DFT results

Calculations on TiRh₄Zn₂Ga intermetallic (P4/mmm) with r²SCAN yield a Rh–Ga nearest-neighbor distance of 2.59 Å, a Rh–Zn nearest-neighbor distance of 2.59 Å and a Ti–Rh nearest-neighbor distance of 2.61 Å. With r²SCAN+U+rVV10, we obtain for CoBrF₂ (C2/m) a Co–F nearest-neighbor distance of 2.02 Å and a Br–Br nearest-neighbor distance of 2.99 Å. Calculations on CaLa₇ intermetallic (Fm3̄m) with r²SCAN yield a Ca–La nearest-neighbor distance of 3.76 Å and a La–La nearest-neighbor distance of 3.76 Å. With r²SCAN, we obtain for Li₄InSbO₆ (C2) a Sb–O nearest-neighbor distance of 1.99 Å, a Li–O nearest-neighbor distance of 2.08 Å and an In–O nearest-neighbor distance of 2.16 Å. Calculations on yttrium zirconium oxide (Y₃ZrO) (Pm3̄m) with r²SCAN yield an Y–O nearest-neighbor distance of 2.44 Å and an Y–Zr nearest-neighbor distance of 3.46 Å. Calculations on sodium silver carbide (NaAgC₂) (P4/mmm) with r²SCAN yield a C–C nearest-neighbor distance of 1.24 Å, an Ag–C nearest-neighbor distance of 2.04 Å and a Na–C nearest-neighbor distance of 2.70 Å. With r²SCAN, we obtain for TmAsS (Pnma) an As–As nearest-neighbor distance of 2.53 Å and a Tm–S nearest-neighbor distance of 2.76 Å. Calculations on Sm5Nb2O12 (C2/m) with r²SCAN yield a Nb–O nearest-neighbor distance of 1.95 Å and a Sm–O nearest-neighbor distance of 2.34 Å. With r²SCAN+rVV10, we obtain for rubidium potassium sodium chloride (RbK₃Na₂Cl₆) (C2/m) a Na–Cl nearest-neighbor distance of 2.84 Å, a K–Cl nearest-neighbor distance of 2.99 Å and a Rb–Cl nearest-neighbor distance of 3.13 Å. Calculations on hexagonal Mn5Si3 (P63/mcm) with r²SCAN yield a Mn–Mn nearest-neighbor distance of 2.41 Å and a Mn–Si nearest-neighbor distance of 2.43 Å. With r²SCAN+rVV10, we obtain for C₈H₈Cl₂N₄ (P1̄) a C–H nearest-neighbor distance of 1.08 Å, a C–N nearest-neighbor distance of 1.31 Å and a C–Cl nearest-neighbor distance of 1.72 Å. Calculations on barium aluminum germanide (Ba₁₀Al₃Ge₇) (P6₃/mcm) with r²SCAN yield an Al–Ge nearest-neighbor distance of 2.50 Å, a Ba–Ge nearest-neighbor distance of 3.40 Å and a Ba–Al nearest-neighbor distance of 3.59 Å. Calculations on potassium lithium neptunium iodide (KLi₂NpI₆) (R3) with r²SCAN+rVV10 yield a Li–I nearest-neighbor distance of 2.94 Å, a Np–I nearest-neighbor distance of 3.13 Å and a K–I nearest-neighbor distance of 3.36 Å. With r²SCAN, we obtain for platinum aluminum oxide (Pt₂AlO₆) (Pnnm) an Al–O nearest-neighbor distance of 1.88 Å and a Pt–O nearest-neighbor distance of 1.99 Å. Calculations on Mn6O5F7 (P1) with r²SCAN+U yield a Mn–O nearest-neighbor distance of 1.84 Å and a Mn–F nearest-neighbor distance of 1.96 Å. With r²SCAN, we obtain for Ti4Cr2In5 (P2/m) a Ti–Cr nearest-neighbor distance of 2.61 Å, a Cr–In nearest-neighbor distance of 2.78 Å and a Ti–In nearest-neighbor distance of 2.97 Å.